{"compound": "ordered W0.5Mo0.5N", "space_group": "Imm2, orthorhombic", "system": "(100) surface, 4.3-Å-thick slab", "method": "rev-vdW-DF2", "density of states within about 0.2 eV of the Fermi level [states/eV per atom]": 0.680}